{"compound": "amorphous InGaZnO4 of low density (5.53 g/cm³)", "system": "Zn atom (bonded to 3 O; to 4 O without the defect; 3.27 Å from the defect) at an O vacancy (charge +2; the missing O was bonded to 2 In and 2 Zn; nearest metals In at 2.0 Å, Zn at 2.5 Å, In at 2.6 Å, Zn at 3.1 Å and Zn at 3.3 Å)", "method": "LAK on r²SCAN geometries", "remark": "such values missed their lab check; a learned potential made the glass; includes a lasting rearrangement of the glass", "⁶⁷Zn quadrupole coupling C_Q (eQV_zz/h) [MHz]": 42.9}